First-principles data

crystal & space group & theory & electron density of states mass [m_e] & effective density of conduction states at 300 K [per cm³] & distance to the next conduction band [eV] & hole mass [m_e] & hole density of states mass [m_e] & effective density of valence states at 300 K [per cm³] \\
\hline
BaPb₂SnBr₈ & P2/m, monoclinic & r²SCAN+rVV10 & 1.3 & 3.6e+19 & 0.24 & 0.92 & 1.1 & 2.9e+19 \\